Simulation summary

Co<sub>4</sub>ZnIn<sub>3</sub> (space group P4/mmm) was studied in r2SCAN, where its density of states within about 0.2 eV of the Fermi level equals 0.552 states/eV per atom, its shear modulus (Hill average) equals 76.56 GPa, its Young's modulus (Hill average) equals 198.1 GPa, its elastic constant C11 equals 226.0 GPa, its elastic constant C12 equals 127.0 GPa and its elastic constant C13 equals 125.2 GPa.

Within HSE06, In<sub>2</sub>CaGe (space group Fm-3m) is found to have a density of states within about 0.2 eV of the Fermi level of 0.282 states/eV per atom and a mean Fermi velocity of 10.75 10⁵ m/s.

Within PBEsol, CsMnOSe (space group P4/nmm) (remark: not the ground state) is found to have a density of states within about 0.2 eV of the Fermi level of 0.733 states/eV per atom, a spin polarisation near the Fermi level of 98.30 % and a largest spin moment on one atom of 3.806 μB.

TaCoNiTi (space group F-43m) was studied in r²SCAN+SOC, where its density of states within about 0.2 eV of the Fermi level equals 0.925 states/eV per atom, its largest spin moment on one atom equals 1.632 μB and its largest orbital moment on one atom, in size equals 0.065 μB.

Within WC, hematite (Fe<sub>2</sub>O<sub>3</sub>) is found to have a density of states within about 0.2 eV of the Fermi level of 1.262 states/eV per atom, a spin polarisation near the Fermi level of -20.42 % and a largest spin moment on one atom of 3.168 μB. In experiments on it, the ordered moment is 5 μB (α, corundum, for Fe, approximate, neutron diffraction).

PtNi<sub>3</sub>Si<sub>2</sub> (space group P-6m2) (at 3 GPa) was studied in WC, where its density of states within about 0.2 eV of the Fermi level equals 0.553 states/eV per atom.

1T'-TaTe<sub>2</sub> (space group C2/m) (at 6 GPa) was studied in rev-vdW-DF2, where its density of states within about 0.2 eV of the Fermi level equals 0.360 states/eV per atom.

Al2Co (space group I41/amd) was studied in LDA, where its density of states within about 0.2 eV of the Fermi level equals 0.598 states/eV per atom.